Simulation summary

Crystal & Space group & Case & Theory & Calculated band gap [eV] \\
\hline
InBiTe2(11-20) & R-3m & t_film = 6.7 Å & PBEsol & 0.00 \\